First-principles data

r2SCAN+rVV10 predicts that one H2O molecule in glassy SiO2 (energetically preferred site in one glass model, centered 2.69 Å from the nearest atom of the unperturbed network, closest approach H–O at 2.06 Å, guest at rest) (remark: a learned potential made the glass) has a rigid-host harmonic frequency ω of guest mode 7 (in descending order of frequency) of 190 1/cm, a rigid-host harmonic frequency ω of guest mode 8 (in descending order of frequency) of 130 1/cm and a rigid-host harmonic frequency ω of guest mode 9 (in descending order of frequency) of 70 1/cm.